Simulation summary

the (11-20) α-GaLiO₂ surface [R-3m] (7.2-Å-thick slab) was studied in PBEsol (remark: doubtful: it includes the strain energy of another functional's geometry), where its surface energy equals 1.9 J/m2. The (110) surface of RuRhAl2 [P4/mmm] (10.5 Å film) was studied in r2SCAN, where its surface energy equals 2.4 J/m2.